{"compound": "intermetallic Ca2PdAu3In2", "space_group": "No. 156", "system": "under 1 GPa", "method": "DFT (r2SCAN)", "calculated band gap [eV]": 0.0}
{"compound": "Ba2Mg3Sb2O2", "space_group": "No. 139", "system": "keeping the Ba2Mn3Sb2O2 lattice", "method": "hybrid DFT (HSE06)", "calculated band gap [eV]": 1.1}
{"compound": "ScF3", "space_group": "Pm-3m", "system": "-3% uniaxial strain along [110]", "method": "DFT (PBEsol)", "calculated band gap [eV]": 6.2}
{"compound": "intermetallic CrAg5", "space_group": "No. 65", "system": "UUD spin structure", "method": "DFT (PBEsol)", "calculated band gap [eV]": 0.0}
{"compound": "zirconium titanium carbide Zr2Ti2C3", "space_group": "No. 12", "method": "DFT (r2SCAN)", "calculated band gap [eV]": 0.0}
{"compound": "Gd2Ni8GaGe", "space_group": "Immm", "method": "hybrid DFT (HSE06)", "calculated band gap [eV]": 0.0}
{"compound": "PdZn", "space_group": "Pmmn", "method": "SCAN+rVV10", "calculated band gap [eV]": 0.0}
{"compound": "FeSbO4", "space_group": "No. 109", "system": "ferromagnetic (001) sheets with alternating magnetization", "method": "DFT (PBEsol)", "calculated band gap [eV]": 0.0}